formula, case, method, remark, result
reaction Ir(C2H4)2(acac)* → Ir(C2H4)(acac)* + C2H4* on Ir(211) precovered with 1.6 acac per nm², "1.82 nm² cell, acac: acetylacetonate", optB88-vdW//rev-vdW-DF2, "the same calculation in rev-vdW-DF2 missed its lab check on clean surfaces' barriers; the layer has a lower arrangement that the search missed; the barrier may be too high, as the path starts above the reactants' lowest state; the layer rearranges into a higher form than its reference, and a lower one may exist; the search may have missed a lower arrangement of the layer; DFT didn't follow the whole path", Ea from the adsorbed reactant 0.63 eV; energy of the activated complex relative to the reactant in the gas phase -1.97 eV
conversion of adsorbed HCOOH to adsorbed HCOO plus adsorbed hydrogen on Ru(10-15) covered beforehand by 2.2 TMM per nm², "1.35 nm² cell, tmm: trimethylenemethane", rev-vdW-DF2, "this method missed its lab check on clean surfaces' barriers; the layer rearranges into a lower form than its reference; an adsorbed state may be short-lived; the layer has a lower arrangement that the search missed; the barrier may be too high, as the path starts above the reactants' lowest state; counts from the reactant's rearranged layer; the top may be too high, as its layer is in a higher form than the reactant's; the search may have missed a lower arrangement of the layer", Ea from the adsorbed reactant 0.71 eV
the reaction SiH(CH3)3* → Si(CH3)3* + H* on Mo(110) precovered with 2.3 (Cp) per nm², 1.75 nm² cell, rev-vdW-DF2, this method missed its lab check on clean surfaces' barriers; an adsorbed state may be short-lived, Ea from the adsorbed reactant 0.08 eV
OCHCHCO(ads) → OCCHCO(ads) + H(ads) on the Rh(100) surface, -, optB88-vdW//rev-vdW-DF2, the same calculation in rev-vdW-DF2 missed its lab check, Ea from the adsorbed reactant 0.74 eV; energy of the activated complex relative to the reactant in the gas phase -2.11 eV